| crystal | symmetry | system | theory | remark | result |
|---|---|---|---|---|---|
| CH3CH2I* → CH2CH2I* + H* on Ru(0001) with 1.9 chd per nm² | - | 1.59 nm² cell, chd: 1,3-cyclohexadiene | optB88-vdW//rev-vdW-DF2 | the same calculation in rev-vdW-DF2 missed its lab check on clean surfaces' barriers; only an estimate, as no saddle converged; a reactant or product has no intact minimum; further bonds break past the saddle | transition-state energy relative to the adsorbed reactant 1.15 eV |
| reaction SiF3-H + HF2⁻ in water with NH4⁺, breaking the Si-H bond | - | 3 additional explicit water molecules, 1 M preassociated etchant, associative pathway | ωB97M-V/SMD//B3LYP-D4 | this method missed its lab check; rough, as its top isn't a saddle | electronic part (gas phase) of the Gibbs activation barrier at 25 °C -3.4 kJ mol⁻¹; contribution of implicit solvation to the free energy of activation at 25 °C -14.0 kJ mol⁻¹; zero-point energy contribution to the Gibbs free energy of activation at 25 °C 4.1 kJ mol⁻¹; thermal enthalpy component of the free energy barrier at 25 °C 2.5 kJ mol⁻¹; −TΔS contribution to ΔG‡ at 25 °C 42.6 kJ mol⁻¹ |
| hydroxylated monoclinic HfO2(-111), with 2.3 terminal OH, 2.3 bridging OH and 2.3 H2O per nm² | - | C atom (in C2H5Zn; bonded to 3 H and C) of the adsorbed product of the step O-H* + ZnEt2 → O-ZnEt* + C2H6, coverage 0.76 per nm² | HSE06 ΔSCF on r²SCAN+rVV10 geometries | its lab check passed, but had no case like this; the product may have lower forms | C 1s core-level binding energy (CLBE, from the surface's pre-adsorption vacuum level, aligned to one measured peak) 289.48 eV |
| Co(0001) (clean surface) | - | ordered monolayer of the phosphonic acid C18H39O3P (R-PO(OH)2 → RPO3* + H2, R = octadecyl), packing density 3.17 molecules/nm², 1 per supercell | optB88-vdW on rev-vdW-DF2 geometries | this kind of calculation missed its lab check; such changes were mostly too negative; noisy by about 0.05 eV | work function shift relative to the uncoated surface -1.37 eV |
| the aqueous oxidation of the Ge-Si bond of GeH(SiH3)F-SiH3 (a cluster model of SiGe) by HO2⁻ | - | 3 further explicit waters, etchant at 1 mol/L, multistep oxidation | ωB97M-V/C-PCM//B3LYP-D4 | this method missed its lab check; ωB97M-V's barriers for Ge and SiGe are far above those from measured etch rates | overall free-energy barrier ΔG‡ (25 °C, largest climb from the reactants or any earlier minimum, even an off-pathway one) 34.3 kJ mol⁻¹; log10 of the Eyring rate constant per bond (s⁻¹) at 25 °C and 1 M etchant 6.8 |
| HI* → H* + I* on F-precovered Ir(111) (13.6 F/nm²) | - | cell cross-section 1.03 nm^2 | RPBE//rev-vdW-DF2 | any barrier to entering the layer is left out | transition-state energy relative to the gas-phase reactant -0.21 eV |
| InAl3P4 | P-43m | Ti on Al's site, an ordered alloy | r2SCAN meta-GGA | - | QTAIM charge of the Ti atom with the defect in the +1 charge state 1.66 e; QTAIM charge of the Ti atom with the defect in the 0 charge state 1.53 e; QTAIM charge of the Ti atom with the defect in the -1 charge state 1.33 e |
| silicon-I | - | F–Se complex (F_i–Se_Si), most stable geometry for each charge state | HSE06 hybrid DFT | - | relaxation volume in charge state +1 with the Fermi level at the valence band maximum 16.7 Å3; relaxation volume for q = +1, EF at the CBM 13.8 Å3; change in formation energy per unit tensile biaxial strain in the (001) plane for charge state +1 with the Fermi level at the valence band maximum -128 meV/%; dE_f/dε for uniaxial stress ∥ [110] (ε > 0 in tension, q = +1, EF = E_VBM, min. over orientations) -121 meV/%; max. dE_f/dε over orientations (uniaxial stress ∥ [110], tensile ε > 0, q = +1, EF = E_VBM) 1 meV/% |